Calculated properties

At the PBEsol+D3(BJ) level, the (010) surface of Cs2PbSbH (space group P21/m) (11.6 Å film) (remark: doubtful: it includes the strain energy of another functional's geometry) shows a surface energy per unit area of 0.52 J/m2. At the LDA level, the (100) surface plane of stannite Cu2HgSiTe4 (12.2 Å thin film) (remark: doubtful: it includes the strain energy of another functional's geometry) shows a surface energy per unit area of 0.89 J/m2. At the r²SCAN level, the (100) surface of FeSO4 (space group Pmn21) (8.9 Å film) (remark: not the ground state) shows a surface energy per unit area of 0.48 J/m2. According to PET-OMAD-S (machine-learned potential), the (11-20) surface plane of As2In5N2Sb (space group R3m) (6.0 Å thin film) has a surface energy per unit area of 0.40 J/m2. At the vdW-DF2 level, the (10-10) surface plane of CuYZn (space group P-62m) (6.1 Å thin film) (remark: doubtful: it includes the strain energy of another functional's geometry) shows a surface energy per unit area of 1.11 J/m2. According to GGA-PBEsol, the (110) surface plane of Co4CuPt5 (space group P4/mmm) (7.6 Å thin film) has a surface energy per unit area of 2.50 J/m2. At the GGA-PBEsol level, the (010) surface plane of BaBiCuTe3 (space group P21/m) (13.2 Å thin film) shows a surface energy per unit area of 0.39 J/m2. At the GGA-PBEsol level, the (100) surface plane of Fe2NiPt (space group I4/mmm) (3.6 Å thin film) shows a surface energy per unit area of 2.56 J/m2.